Simulation summary

Compound	Symmetry	Case	Functional	Remark	Result
amorphous In-Zn-O with In:Zn = 1:3	-	O atom (bonded to 2 In and 2 Zn; 2.86 Å from the defect) at an O vacancy holding one H (charge -1; as H on metal; the missing O was bonded to 2 In and 2 Zn; nearest metals Zn at 1.9 Å, In at 1.9 Å, Zn at 2.1 Å, In at 2.4 Å and Zn at 2.7 Å)	HSE06 on r2SCAN geometries	such values missed their lab check; a learned potential made the glass; it may ionize in a larger cell; metals trap two of the electrons, and in HSE06 such forms are almost never as stable as charge +1	¹⁷O C_Q 2.15 MHz
reaction N2H4* → 2 NH2* on Ru(10-15) precovered with 2.2 tmm per nm²	-	1.35 nm² cell, tmm: trimethylenemethane	r2SCAN+rVV10//rev-vdW-DF2	not checked against measurements; the layer rearranges into a lower form than its reference; the layer has a lower arrangement that the search missed; the search may have missed a lower arrangement of the layer	reaction energy with each species adsorbed separately -2.53 eV
wurtzite ZnO	P63mc	Cu on Zn's site next to Li on Zn's site, charge 0, spin 1, about Cs symmetry, nucleus: Zn with 4 O at 1.96 to 2.01 Å, 3.3 Å from the atom with the most spin, mean of 2 alike	DD-PBE0 on HSE06 geometries	-	⁶⁷Zn quadrupolar coupling constant C<sub>Q</sub> 8.70 MHz; integrated spin magnetization in the atom's Voronoi volume 0.001 electrons
SnO<sub>2</sub>:I (P42/mnm, 3.12% of the O sublattice, [I] = 1.7×10²¹ cm⁻³)	-	periodic array of neutral dopants, at the undoped r2SCAN lattice, site symmetry m	r²SCAN	not checked against measurements; the host is distorted throughout the cell; another form is close in energy, and other methods may prefer it	relative change in lattice parameter c on relaxing the cell 1.093 %; strain ⊥ c expected on cell optimisation 1.873 %; relative change in lattice parameter per unit dopant concentration 9.36 Å^3; computed lattice-strain contribution to the doping-induced band gap change -0.540 eV
intermediate 2 of Y-O bond cleavage of YF<sub>2</sub>(H<sub>2</sub>O)-OY(OH)<sub>2</sub>(H<sub>2</sub>O), a cluster model of Y<sub>2</sub>O<sub>3</sub>, by H<sub>2</sub>O<sub>2</sub> in water with the O-O bond of H<sub>2</sub>O<sub>2</sub> kept intact	-	3 further explicit waters, etchant at 1 mol/L, a path on which the metal first binds the new group; at this point: with the bond whole and a new group other than water on the metal	B3LYP-D4/C-PCM	-	Y–O(leaving group) distance 2.246 angstrom
diffusion of the interstitial F along the coincidence interface of Al3Sc(111) with Ti-terminated TiN(111)	-	near-coincidence 1:4 cell, rotated through 0°, TiN layer under -3.4% and -3.4% in-plane strain	r²SCAN	this method missed its lab check; an idealized interface	energy barrier to migration along [10-1] 0.91 eV; energy barrier to migration along [-12-1] 0.91 eV; minimum migration barrier over directions, relative to the bulk value 0.32 eV; migration barrier in the easiest direction minus the bulk's, plus the segregation energy -0.41 eV
NiF<sub>2</sub> (110) surface	-	ligand transfer F* + AlCl(CH3)2 → Cl* + AlF(CH3)2, which hands Cl to a top Ni atom (originally bonded to 5 F), 1.20 nm² supercell	HSE06-D3(BJ)//r2SCAN+rVV10	not checked against measurements	ΔE of the deepest bound state found vs. the separated reactants -2.70 eV
4H-SiC	P6<sub>3</sub>mc	nearest-neighbor O<sub>C</sub>–V<sub>C</sub> pair, C h site and C k site, spin polarization 0 μB at q=0, 1 μB at q=-1, metastable atomic arrangement at q=0	HISS	this method missed its lab check	trap level E<sub>t</sub> − E<sub>v</sub> (-1/0) 3.40 eV; trap depth E<sub>c</sub> − E<sub>t</sub> (-1/0) 0.28 eV
regular Si-Si bond near the SiO<sub>2</sub>/relaxed Si<sub>0.75</sub>Ge<sub>0.25</sub>(001) interface	-	0.5 Å into the Si0.75Ge0.25 from interface 1, at a site bonded to 1 Ge + 1 O + 2 Si	TASK	one site in one model; shallow levels aren't counted	q (E<sub>VBM</sub> ≤ E<sub>F</sub> ≤ E<sub>CBM</sub>, Si<sub>0.75</sub>Ge<sub>0.25</sub>) 0.00 e
amorphous Ga-Zn-O with Ga:Zn = 1:5	-	Zn atom (bonded to 4 O at 1.98 to 2.07 Å), melt-quench model no. 6, without defects	HSE06 on r2SCAN geometries	such values missed their lab check; a learned potential made the glass	QCC C_Q for Zn-67 14.4 MHz
coherent rutile TiO<sub>2</sub>/SnO<sub>2</sub> multilayer with periodic (101) stacking	-	3/1 cation-layer stacking, stress-free	HSE06 on r2SCAN+rVV10 geometries	not checked against measurements; the rutile cell can't hold a distortion that may lower it	E − [0.75 E(rutile TiO<sub>2</sub>) + 0.25 E(rutile SnO<sub>2</sub>)] 54.3 meV per formula unit
(Ca, Ta):HfO<sub>2</sub>, antipolar orthorhombic Pbca, Ca/(all cations) = 6.25%, Ta/(all cations) = 12.5%	-	relaxed lattice parameters and positions (zero stress), one Hf<sub>26</sub>Ta<sub>4</sub>Ca<sub>2</sub>O<sub>64</sub> SQS, no configurational averaging	r2SCAN+rVV10	-	mean q<sub>B</sub>(Ta) 3.03 e; mean q<sub>B</sub>(Hf) 2.73 e; mean q<sub>B</sub>(Ca) 1.58 e; mean q<sub>B</sub>(O) -1.35 e
a free-standing (-111) film of 6 cation layers cut from monoclinic (P21/c) HfO2	-	bare, doped with 2 Y for Hf and 1 O vacancy per 44 Å² cell, dopants in the middle layers	one-shot HSE06 on r2SCAN+rVV10 orbitals and geometries	not checked against measurements	dissolution energy of bixbyite Y<sub>2</sub>O<sub>3</sub> with displaced host cations forming monoclinic HfO<sub>2</sub> 0.789 eV per Y
wurtzite AlN	P6<sub>3</sub>mc	Tc<sub>Al</sub> center, spin magnetic moments of 4 and 5 μB in charge states 0 and -1, respectively, metastable in charge state 0	r²SCAN	such energies were too low in their lab check	vertical emission energy for radiative capture of an electron by the defect in charge state 0 0.96 eV; vertical optical transition energy for electron ionization at q = -1 2.64 eV; vertical transition energy for radiative hole capture, initial charge state -1 2.26 eV; vertical photoionisation energy for hole release from charge state 0 3.95 eV
galena (PbS)	Fm-3m	Ru<sub>i</sub> center	r2SCAN+rVV10	this charge state isn't settled	nearest-neighbour distance d<sub>NN</sub> of Ru (neighbour: S), charge +2 2.41 angstrom; nearest-neighbour distance d<sub>NN</sub> of Ru (neighbour: S), charge 0 2.38 angstrom
Si(100)-p(2×2) (clean, buckled dimers)	-	band of the antisymmetric N-C stretch of CH3 bonded to N (mixed with the rock of CH3 bonded to N; the 2nd highest in wavenumber of 3 such; one mode per cell) at the reacting site after the step HfCp(NMe2)3 → Hf(C5H5)(NMe2)2* + NMe2*, 1.2 nm² surface cell	r2SCAN+rVV10	the product may have lower forms	mean length of the bonds involved in the stretch 1.453 angstrom; longitudinal interatomic force constant (Cartesian IFC) of the bond 19.5 eV/Å²; proportion of the band due to the named motion 69 %
Si(OSiH<sub>3</sub>)<sub>2</sub>(OH)-CH<sub>3</sub> + H2O reaction (aqueous, NH<sub>3</sub>-assisted, Si-C cleavage, low-k OSG cluster model)	-	explicit solvation by 3 further H2O, 1 mol dm⁻³ etchant, by an associative mechanism	ωB97M-V/SMD//B3LYP-D4	this method missed its lab check	free energy of the pre-reaction complex with respect to the isolated reactants at 25 °C 23.1 kJ/mol; ΔG<sub>TS1</sub> referenced to the separate reactants (Si–O bond making and H transfer, T = 25 °C) 69.2 kJ/mol; G(adduct intermediate) − G(separated reactants) at 25 °C 60.2 kJ/mol; ΔG‡(TS2) with respect to the separated reactants for Si–C scission with H transfer at 25 °C 164.6 kJ/mol; free energy of the product complex with respect to the isolated reactants at 25 °C -71.7 kJ/mol
MoN (molybdenum nitride)	Pnma	In diffusing by the vacancy mechanism, substituting for Mo, with an Mo vacancy partner, cell setting b < c < a	PBEsol on r2SCAN geometries	not checked against measurements; the perfect host can distort, which makes this less sure; a structure wasn't relaxed in its final electronic state	solute–vacancy binding energy (positive = attractive) 0.85 eV
P42/nmc-phase ZrO<sub>2</sub> whose cation sites are 12.5% La and whose O sites are 3.12% vacant, the vacancies compensating the dopant	-	on a (001) polar-phase template at -2% epitaxial strain, in its own energetically favored orientation, one Zr<sub>28</sub>La<sub>4</sub>O<sub>62</sub> quasirandom configuration	r2SCAN+rVV10	this method missed its lab check	total energy minus that of the monoclinic film -71.7 meV per formula unit
reaction TaBr<sub>5</sub>* → TaBr<sub>4</sub>* + Br* on Al-terminated Al<sub>3</sub>Ta(110) precovered with 7.2 Br per nm²	-	supercell area of 1.4 nm²	RPBE//rev-vdW-DF2	the surface itself rearranges; the layer has a lower arrangement that the search missed; the layer rearranges into a higher form than its reference, and a lower one may exist; may include a further rebuilding of the surface; only an estimate, as no saddle converged; the reactant is unbound in this method, so this means little	activation barrier relative to the adsorbed reactant 1.36 eV
third intermediate in the aqueous cleavage of the Si-O bond of SiF3-OSn(OH)3 (a cluster model of a silicate of Sn) by water (helped by H3PO4)	-	3 further explicit waters, etchant at 1 mol/L, associative path; at this point: adduct	B3LYP-D4/C-PCM	-	Si–O(leaving group) distance 1.705 angstrom
amorphous Ga<sub>2</sub>O<sub>3</sub>	-	H atom (neighbours Ga at 1.78 Å (which has 4 O), Ga at 1.78 Å (4 O); nearest O at 2.57 and 2.58 Å) at an O vacancy holding one H (charge +1; as H on metal; the missing O was bonded to 3 Ga; nearest metals Ga at 1.8 Å, Ga at 2.2 Å, Ga at 2.3 Å, Ga at 3.1 Å and Ga at 3.6 Å)	HSE06 on r2SCAN geometries	such values missed their lab check, which had only other elements; a learned potential made the glass	quadrupolar coupling C_Q(²H) 0.068 MHz; EFG asymmetry parameter η 0.18
hydroxylated α-Al<sub>2</sub>O<sub>3</sub>(0001) (15.3 bridging OH/nm²)	-	band of the bend of OH bonded to two Al and Hf (the lower in wavenumber of 2 such; one mode per cell) at the reacting site after the step O-H* + O-Hf(OH)3* → (O)2Hf(OH)2* + H2O (earlier: HfCl4 binds at O-H and loses Cl as HCl, then H2O replaces the grafted group's Cl with OH, releasing HCl (three times)), 1.4 nm² surface cell	GGA-PBEsol	not checked against measurements; the product may have lower forms; rough, from few k-points	I<sub>IR</sub> per cell (in-plane, x + y) 460 km/mol
RhSi (rhodium silicide)	P2<sub>1</sub>3	B20 structure, (001)[010] shear, other stresses relaxed	r²SCAN	-	change in volume when sheared to 1.4% strain 0.0 %; change in volume when sheared to 3.5% strain 0.1 %; change in volume when sheared to 7% strain 0.2 %; change in volume when sheared to 10.5% strain 0.5 %; change in volume when sheared to 12.2% strain 0.7 %; change in volume when sheared to 14% strain 0.9 %